First-principles data

r2SCAN+rVV10 gives AsIn3S3 in Cm (calculated at 600 K) a frequency ω at which the normalized cumulative κ_L reaches 50% of 34 cm^-1 and a frequency ω at which the normalized cumulative κ_L reaches 90% of 87 cm^-1.